Computed values

(-111)-oriented monoclinic ZrO2 after surface hydroxylation (4.5 × 10¹⁴ OH/cm² in bridging sites), Si atom (bonded to 2 H and 2 N, and to O of the surface) of intact adsorbed SiH2(NHtBu)2, surface coverage 0.75 nm⁻²
functional: PBEsol ΔSCF on r²SCAN+rVV10 geometries
remark: its lab check passed, but had no case like this; a bond of the surface opens
binding energy E_b of the silicon 2p3/2 level with respect to the vacuum level of the surface without adsorbates (calibrated to one measured line): 105.78 eV

bare C54-TiSi2(001), surface Si atom (bonded to 2 Si and 4 Ti, and to Si of the adsorbate; 0.1 Å below the adsorbate-free surface's top heavy atom; one of 2 alike) beside reacted SiCl2 (split into Si (on Si and Ti) and 2 × Cl (on Ti)), coverage 0.64 per nm²
functional: PBEsol ΔSCF on r²SCAN+rVV10 geometries
remark: its lab check passed, but had no case like this; the thin slab distorts; the surface is metastable, as it has a lower form; other products may be lower
E_B(Si 2p3/2) (E_F = 0, calibrated to one experimental line): 99.24 eV
silicon 2p3/2 core-electron binding energy shift (ΔCEBE) from the same level in the substrate: 0.08 eV

bare NiSi(010), in the setting Pnma, whose b is the shortest axis, surface Si atom (bonded to 4 Ni and Si, and to Hf of the adsorbate; 0.2 Å above the adsorbate-free surface's top heavy atom) beside intact adsorbed Hf(NMe2)4, coverage 0.44 per nm²
functional: r²SCAN ΔSCF on r²SCAN+rVV10 geometries
remark: its lab check passed, but had no case like this; the thin slab distorts; the surface is metastable, as it has a lower form; partly dissociated, with a bond stretched by over 18%
E_B(Si 2p3/2) (E_F = 0, calibrated to one experimental line): 98.62 eV
silicon 2p3/2 core-electron binding energy shift (ΔCEBE) from the same level in the substrate: -0.94 eV
initial-state Si 2p3/2 chemical shift referenced to the substrate signal: -0.81 eV
core-hole screening contribution to the Si 2p3/2 BE shift relative to the substrate signal: -0.13 eV

(2×1)-reconstructed Si(100) surface with one Si–OH and one Si–H per dimer, all Si–OH on the same side of the row, surface Si atom (bonded to H and 2 Si, and to C of the adsorbate; 1.4 Å below the adsorbate-free surface's top heavy atom) beside reacted HCHO (inserted into a surface Si-Si bond), surface coverage 0.85 nm⁻²
functional: HSE06 ΔSCF on r²SCAN+rVV10 geometries
remark: the surface is metastable, as it has a lower form; other products may be lower
binding energy E_b of the silicon 2p3/2 level with respect to the vacuum level of the surface without adsorbates (calibrated to one measured line): 104.11 eV
silicon 2p3/2 core-electron binding energy shift (ΔCEBE) from the same level in the substrate: 0.43 eV